{"compound": "(11-20)-oriented Ga3AlP2Sb2 surface", "space_group": "No. 160", "system": "8.2 Å film", "method": "SevenNet-0 (machine-learned potential)", "surface energy [J/m2]": 0.41}
{"compound": "gallium aluminum nitride Ga2Al5N7", "space_group": "No. 160", "system": "C_N (site 1 of 7), 4.76% C", "method": "DFT-r2SCAN", "lattice constant a [Å]": 3.121, "lattice constant c [Å]": 53.70, "mean distance from the doped site to its 4 nearest neighbours [Å]": 1.959, "change in volume per atom [%]": 0.802}
{"compound": "lithium niobium oxide Li2NbO3", "space_group": "No. 12", "system": "(010) surface, 13.2 Å film", "method": "DFT-PBEsol", "surface energy [J/m2]": 1.72}
{"compound": "Hf2PdCu", "space_group": "P4/mmm", "system": "Sc substituting for Hf, 1 in 16", "method": "DFT-r2SCAN", "substitution energy [eV]": -0.45}
{"compound": "kesterite-type Cu2ZnSnS4", "system": "Bi_Sn, 1 in 5", "method": "DFT (LDA)", "remark": "doubtful: the moment doesn't fit the electron count, so bands are partly filled on this k-mesh", "net spin moment of the cell [μB]": 0.582, "largest spin moment on one atom [μB]": 0.041}
{"compound": "cesium iron iodide CsFeI3", "space_group": "No. 12", "method": "SevenNet-l3i5 (machine-learned potential)", "shear modulus (Hill average) [GPa]": 2.94, "Young's modulus (Hill average) [GPa]": 7.52, "highest zone-centre vibration of the computed cell [cm⁻¹]": 230.9, "Poisson's ratio (Hill average)": 0.280, "longitudinal speed of sound in a polycrystal [km/s]": 1.583, "transverse speed of sound in a polycrystal [km/s]": 0.875}
{"compound": "Cd4SSe3", "space_group": "No. 156", "method": "DFT-PBEsol", "calculated widest gap near the Fermi level [eV]": 0.570, "calculated gap between filled and empty levels [eV]": 0.570}
{"compound": "(001)-oriented intermetallic Nb2Mo surface", "space_group": "No. 139", "system": "14.6 Å film", "method": "WC", "remark": "doubtful: it includes the strain energy of another functional's geometry", "surface energy [J/m2]": 2.81}
{"compound": "intermetallic Au7Zn2Ga2", "space_group": "No. 44", "method": "MACE-MPA-0 (machine-learned potential)", "volume [Å³/atom]": 17.5}
{"compound": "Zn5SSe2Te2", "space_group": "No. 119", "system": "Au_Zn (next to 4 Te), 1 in 15", "method": "PET-OMat-S (machine-learned potential)", "substitution energy [eV]": 1.24}
{"compound": "Rb2Li2SeTe", "space_group": "No. 99", "method": "DFT-PBEsol", "bulk modulus [GPa]": 22}
{"compound": "bismuth gallium selenide BiGaSe3", "space_group": "No. 11", "system": "(010) surface, 11.7 Å film", "method": "DFT (LDA)", "remark": "doubtful: the cells may differ in a second way, such as a distortion that only some of them made, so their differences needn't come from the stated change", "calculated band gap [eV]": 1.07}
{"compound": "Cu2Hg4Al2Te3Se5", "space_group": "No. 6", "method": "B1WC", "calculated band gap [eV]": 0.72}
{"compound": "In5PAs2Sb2", "space_group": "I-4m2", "system": "(100) surface, 6.6 Å film", "method": "DFT-r2SCAN", "ionization energy [eV]": 4.79}
{"compound": "MgCd2S2Te", "space_group": "No. 8", "method": "DFT-PBEsol", "volume [Å³/atom]": 27.1}
{"compound": "intermetallic Au6In2Sn", "space_group": "No. 12", "system": "V_In[0], 27-atom cell, from the pure elements", "method": "BEEF-vdW", "remark": "doubtful: it includes the strain energy of another functional's geometry", "formation energy [eV]": 0.05}
{"compound": "MgPb3S2Se2", "space_group": "R-3m", "system": "(10-10) surface, 4.7 Å film", "method": "DFT-HSE06", "calculated band gap [eV]": 2.27}
{"compound": "hafnium tantalum niobium carbide Hf3TaNb2C6", "space_group": "No. 12", "system": "(010) surface, 4.8 Å film", "method": "DFT-HSE06", "work function [eV]": 3.80}
{"compound": "LaH2F", "space_group": "P63mc", "method": "DFT-r2SCAN", "volume [Å³/atom]": 12.6}
{"compound": "SrMgAg", "system": "(100) film, about 9 Å thick (on the ordered crystal's own axes), with Hg for the outermost Ag", "method": "DFT-HSE06", "calculated band gap [eV]": 0.00}
{"compound": "zirconium sulfide ZrS2", "space_group": "No. 166", "method": "DFT (LDA)", "mean electron effective mass [m_e]": 0.42}
{"compound": "SiSn", "space_group": "No. 69", "method": "SevenNet-0 (machine-learned potential)", "volume [Å³/atom]": 29.3}
{"compound": "FeTeO3F", "space_group": "No. 14", "method": "HSE12", "remark": "not the ground state", "calculated widest gap near the Fermi level [eV]": 4.058, "calculated gap between filled and empty levels [eV]": 4.058, "largest spin moment on one atom [μB]": 4.218}
{"compound": "(110)-oriented intermetallic Nb5WMn4 surface", "space_group": "No. 123", "system": "8.7 Å film", "method": "DFT-PBEsol", "surface energy [J/m2]": 2.82}
{"compound": "barium palladium germanide Ba3Pd2Ge4", "system": "slab model of the (110) surface, about 8 Å thick (on the ordered crystal's own axes), with Pt for the outermost Pd", "method": "DFT-HSE06", "remark": "doubtful: this k-mesh is coarse for a metal", "work function [eV]": 3.20}
{"compound": "intermetallic TaW3Al12", "space_group": "No. 71", "method": "DFT-r2SCAN", "volume [Å³/atom]": 15.1}
{"compound": "barium platinum aluminum phosphide Ba2Pt6AlP", "space_group": "No. 166", "system": "(11-20) surface, 9.8 Å film", "method": "DFT-PBEsol", "work function [eV]": 4.40}
{"compound": "Cu4Zn2Ge2S4Te3Se", "space_group": "P1", "method": "PET-OMAD-S (machine-learned potential)", "formation energy [eV/atom]": -0.31}
{"compound": "(111)-oriented Nb surface", "space_group": "No. 227", "system": "11.0 Å film", "method": "DFT-PBEsol", "density of states within about 0.2 eV of the Fermi level [states/eV per atom]": 0.865}
{"compound": "Sc2GeS", "space_group": "No. 166", "system": "Cl_S, 1 in 7", "method": "MACE-MPA-0 (machine-learned potential)", "substitution energy [eV]": 0.80}
{"compound": "Mg2ScAu4Al", "space_group": "R-3m", "system": "neutral Al vacancy, 32-atom cell", "method": "OFR2", "density of states within about 0.4 eV of the Fermi level [states/eV per atom]": 0.419}
{"compound": "strontium calcium copper antimonide SrCaCuSb", "space_group": "No. 119", "method": "optB88-vdW", "shear modulus (Hill average) [GPa]": 22.99, "Young's modulus (Hill average) [GPa]": 57.77, "energy of mixing from Sr2CuSb and Ca2CuSb in the Fm-3m structure [meV/atom]": 15.59, "Poisson's ratio (Hill average)": 0.257, "longitudinal speed of sound in a polycrystal [km/s]": 3.879, "transverse speed of sound in a polycrystal [km/s]": 2.219}